Within HSE06 on r2SCAN+rVV10 geometries, polar orthorhombic (Pca21) ZrO2 with Si on 6.25% of the cation sites ((001) film at -3% biaxial strain, one quasi-random Zr30Si2O64 cell, uniform polarization reversal through the tetragonal structure) (remark: not checked against measurements; the tetragonal structure is distorted) is found to have a switching barrier of 62.0 meV per formula unit. Within HSE06 on r2SCAN+rVV10 geometries, Pca2₁ ZrO2 with 3.12% Co on cation sites, compensated by vacancies on 1.56% of O sites (stress-free, one quasi-random Zr31CoO63 cell, uniform polarization reversal through the tetragonal structure) (remark: not checked against measurements) is found to have a switching barrier of 30.6 meV per formula unit. polar orthorhombic Hf0.5Zr0.5O2 (space group Pca2_1) with 3.12% of the cations replaced by Ta and 1.56% of the anions replaced by N (stress-free, one quasi-random Zr16Hf15TaO63N cell, uniform polarization reversal with the polar and spacer layers swapping roles) was studied in r2SCAN+rVV10 (remark: not checked against measurements; another path to the same state is lower), where its switching barrier equals 94.3 meV per formula unit. Within r2SCAN+rVV10, Pca2₁ HfO2 with 3.12% Pb on cation sites, compensated by vacancies on 1.56% of O sites (stress-free, one quasi-random Hf31PbO63 cell, uniform polarization reversal through the tetragonal structure) (remark: not checked against measurements; the tetragonal structure is no minimum here, so the path may pass by others) is found to have a switching barrier of 85.2 meV per formula unit, an energy of the reversed state relative to the start, with the dopants left in place of 44.1 meV per formula unit and a spontaneous polarization (half the charge switched along c) of 49.2 μC/cm². polar orthorhombic HfO2 (space group Pca2₁) ((101) film at 0% biaxial strain, uniform polarization reversal with the polar and spacer layers swapping roles) was studied in DFT-PBEsol (remark: not checked against measurements), where its switching barrier equals 70.5 meV per formula unit and its spontaneous polarization (half the charge switched along c) equals 54.4 μC/cm². Within HSE06 on r2SCAN+rVV10 geometries, polar orthorhombic (Pca21) ZrO2 with Y on 6.25% of the cation sites and compensating vacancies on 1.56% of the O sites ((001) film at 0% biaxial strain, one quasi-random Zr30Y2O63 cell, uniform polarization reversal through the tetragonal structure) (remark: not checked against measurements) is found to have a switching barrier of 31.4 meV per formula unit. polar orthorhombic (Pca21) ZrO2 with 12.5% Ge on the cation sites, the dopants clustered on neighbouring sites (stress-free, Zr28Ge4O64 cell, uniform polarization reversal with oxygen crossing the cation planes, through Pbcm) was studied in r2SCAN+rVV10 (remark: not checked against measurements), where its switching barrier equals 170.4 meV per formula unit, its energy of the reversed state relative to the start, with the dopants left in place equals -0.1 meV per formula unit and its spontaneous polarization (half the charge switched along c) equals 83.8 μC/cm². Within DFT (LDA), Sn-doped, O-deficient polar orthorhombic Pca2_1 ZrO2 with Sn on 3.12% of cation sites and uncompensated vacancies on 1.56% of O sites (stress-free, one quasi-random Zr31SnO63 cell, uniform polarization reversal with oxygen crossing the cation planes, through Pbcm) (remark: not checked against measurements) is found to have a switching barrier of 121.7 meV per formula unit, an energy of the reversed state relative to the start, with the dopants left in place of -0.1 meV per formula unit and a spontaneous polarization (half the charge switched along c) of 65.6 μC/cm².